F (CN = 3) in HfO₂ (t = 2 nm) on a SiO₂ IL (tIL = 1.43 nm, dipole = −0.2 V) / HSE06 / binding energy 0.000 eV